Simulation summary

| compound | system | method | remark | contribution of layer 2 from the bottom to the conduction band minimum [%] | contribution of layer 3 from the bottom to the conduction band minimum [%] |
|---|---|---|---|---|---|
| 3-layer stack of H-MoTe2 in AbA BcB CaC stacking | registry given bottom first, anions in caps | HSE06 on r2SCAN+rVV10 geometries | not checked against measurements | 46 | 15 |
| stack of α-In2Se3 (fourfold side down), α-In2Se3 (fourfold side up) and α-In2Se3 (fourfold side down) (bottom to top) in AbBcA BcAaB AbBcA stacking | registry given bottom first, anions in caps | HSE06 on r2SCAN+rVV10 geometries | not checked against measurements | 46 | 41 |
| stack of α-In2Se3-type In2S3 (fourfold side down), α-In2Se3-type In2S3 (fourfold side up) and α-In2Se3-type In2S3 (fourfold side down) (bottom to top) in AbBcA BcAaB AbBcA stacking | registry given bottom first, anions in caps | rev-vdW-DF2 with spin-orbit coupling | not checked against measurements | 44 | 39 |
| single-layer MoS2 encapsulated by one WS2 layer on each side in an AbA CaC AbA sequence | atomic planes listed from the bottom, A/B/C for anions, layers strained to share one in-plane unit cell | HSE06 on r2SCAN+rVV10 geometries | not checked against measurements | 100 | 0.00 |
| 3-layer stack of WSi2N4 in AbBcBbA BcCaCcB CaAbAaC stacking | registry given bottom first, anions in caps | rev-vdW-DF2 with spin-orbit coupling | not checked against measurements | 0.00 | 100 |
| stack of α-In2Se3-type Ga2Se3 (fourfold side up), α-In2Se3-type Ga2Se3 (fourfold side down) and α-In2Se3-type Ga2Se3 (fourfold side down) (bottom to top) in AcBbA BaAcB AbBcA stacking | registry given bottom first, anions in caps | rev-vdW-DF2 with spin-orbit coupling | not checked against measurements; rough, as the gap is nearly or fully closed | 50 | 8 |
| 3-layer WSe2 nanosheet with AbA BaB AbA interlayer registry | registry given bottom first, anions in caps | rev-vdW-DF2 with spin-orbit coupling | not checked against measurements | 64 | 18 |
| 3-layer WS2 with AbA CaC AcA stacking | registry given bottom first, anions in caps | rev-vdW-DF2 with spin-orbit coupling | not checked against measurements | 62 | 15 |
| 3-layer stack of GaSe in AbbA BccB CbbC stacking | registry given bottom first, anions in caps | rev-vdW-DF2 with spin-orbit coupling | not checked against measurements | 38 | 30 |
| a stack of MoSe2, WSe2 and MoSe2 (bottom to top) in AbA BaB AbA stacking | sites lettered from the bottom, anions in capitals, strained to a common lattice | rev-vdW-DF2 with spin-orbit coupling | not checked against measurements | 40 | 30 |
| 3-layer stack of MoSi2N4 in AbBcBbA BcCaCcB CbBaBbC stacking | registry given bottom first, anions in caps | rev-vdW-DF2 with spin-orbit coupling | not checked against measurements | 50 | 50 |
| a 3-layer stack of GaS in AbbA BccB CbbC stacking | sites lettered from the bottom, anions in capitals | rev-vdW-DF2 with spin-orbit coupling | not checked against measurements | 40 | 28 |
| a 3-layer stack of MoSe2 in AbA BaB AbA stacking | sites lettered from the bottom, anions in capitals | rev-vdW-DF2 with spin-orbit coupling | not checked against measurements | 52 | 24 |
| 3-layer MoS2 nanosheet with AbA BaB AbA interlayer registry | registry given bottom first, anions in caps | rev-vdW-DF2 with spin-orbit coupling | not checked against measurements | 55 | 23 |